Computed values

crystal; symmetry; system; theory; remark; result
hexagonal SrRhAs; P63/mmc, #194; (11-20) surface, 6.2 Å film; r2SCAN; -; "average nearest-neighbor distance 2.641 Å; film thickness (nucleus to nucleus) 4.209 Å; minimum nearest-neighbour distance 2.273 Å"
BaSrAg2Zn2; P-3m1; (11-20) surface, 6.9 Å film; r2SCAN; -; "average nearest-neighbor distance 2.861 Å; film thickness (nucleus to nucleus) 4.650 Å; minimum nearest-neighbour distance 2.600 Å"
NiSiSe; -; (100) film, about 8 Å thick, with S for the outermost Se; PBEsol; -; "average nearest-neighbor distance 2.213 Å; thickness d from the bottommost to the topmost atom 6.670 Å; nearest-neighbor distance between a substituted site and the rest of the film 2.233 Å"
tetragonal CaLa4Te5; I4/mmm, #139; (001) surface, 16.0 Å film; r2SCAN; -; "average nearest-neighbor distance 3.187 Å; film thickness (nucleus to nucleus) 13.52 Å; minimum nearest-neighbour distance 3.095 Å"
delta′-Ti2N; -; (101) surface, 3.7 Å film; r2SCAN; -; "average nearest-neighbor distance 1.944 Å; film thickness (nucleus to nucleus) 2.470 Å; minimum nearest-neighbour distance 1.931 Å"
monoclinic PbCdBr2I2; C2/m, #12; sheet, 2 layers; r2SCAN+D3(BJ); -; "average nearest-neighbor distance 2.923 Å; thickness d from the bottommost to the topmost atom 10.26 Å; mean layer spacing 6.651 Å"
monoclinic MgY2F8; C2/m, #12; (001) surface, 12.9 Å film; HSE06; -; "average nearest-neighbor distance 2.048 Å; film thickness (nucleus to nucleus) 11.60 Å; minimum nearest-neighbour distance 1.880 Å"
tetragonal Ti3SnC; P4/mbm, #127; (100) surface, 8.9 Å film; r2SCAN; -; "average nearest-neighbor distance 2.202 Å; film thickness (nucleus to nucleus) 8.238 Å; minimum nearest-neighbour distance 1.906 Å"
hexagonal ZrNiSi; P63mc, #186; (11-20) surface, 6.0 Å film; PBEsol; doubtful: the cells may differ in a second way, such as a distortion that only some of them made, so their differences needn't come from the stated change; "average nearest-neighbor distance 2.416 Å; minimum nearest-neighbour distance 2.275 Å"
trigonal LaIrSbO6; P312, #149; (11-20) surface, 7.9 Å film; r2SCAN; -; "average nearest-neighbor distance 1.980 Å; film thickness (nucleus to nucleus) 7.135 Å; minimum nearest-neighbour distance 1.867 Å"
tetragonal Ru2RhNi2Al5; P4mm, #99; (110) surface, 8.4 Å film; r2SCAN; -; "average nearest-neighbor distance 2.480 Å; film thickness (nucleus to nucleus) 6.393 Å; minimum nearest-neighbour distance 2.361 Å"
Ti2NbIn; P4/mmm; (110) surface, 4.7 Å film; r2SCAN; -; "average nearest-neighbor distance 2.698 Å; film thickness (nucleus to nucleus) 2.730 Å; minimum nearest-neighbour distance 2.607 Å"